| formula | space group | functional | result |
|---|---|---|---|
| La4NS3Cl3 | P63mc | r2SCAN meta-GGA | energy separation between the two highest valence bands 0.04 eV |
| NbHg3F6 | P-31m | r2SCAN+rVV10 | real relative permittivity (n² − k²) at 633 nm -5.6; ε″(633 nm) 0.92 |
| Pd8Cr | I4/mmm | r2SCAN meta-GGA | elastic modulus c11 254 GPa; elastic modulus c12 124 GPa; elastic modulus c13 159 GPa; elastic modulus c33 213 GPa; elastic modulus c44 68.3 GPa; elastic modulus c66 24.3 GPa |
| CoFe3P4O16 | Pm | r2SCAN+U | magnetic polarization J 0.043 T |